Calculated properties

Mg17La2 (space group P63/mmc), In substituting for Mg (12-fold site), 1 in 34 by LAK (remark: doubtful: it includes the strain energy of another functional's geometry) → ΔE_sub -0.58 eV
N2 Ta1 V1 (space group P-6m2) by DFT (PBE) → lattice constant a 2.869 Å, unit cell dimension c 5.545 Å, crystallographic density D_x 10.92 g/cm^3, avg. NN distance r_NN 2.136 Å, min. internuclear distance 2.112 Å
Hg3S2Se (space group Cm), (010) surface, 19.0 Å film by DFT (PBEsol) → surface energy 0.21 J/m²
Al1 Ni1 Ru1 Ti1(110) (space group P4mm), slab thickness = 10.7 Å by DFT (LDA) → D(E) averaged from about 0.2 eV below to about 0.2 eV above E_F 0.445 states/eV per atom